r²SCAN+rVV10 predicts that the ligand transfer F* + HI → I* + HF, which hands I to a top Al atom (originally bonded to 6 F) on α-AlF3(01-12) at its sixfold site (1.92 nm² cell) has a new iodine–aluminum bond length in the product of 2.55 Å. r²SCAN+rVV10 gives the ligand transfer F* + BI3 → I* + BFI2, which hands I to a top Al atom (originally bonded to 3 O and 3 F) on fluorinated (0001)-oriented alpha-phase Al₂O₃, fluorine areal density 15.3×10¹⁴ cm⁻² (1.37 nm² surface cell) (remark: a surface atom is also pulled from its site; the product has a lower form) a new iodine–aluminum bond length in the product of 2.42 Å.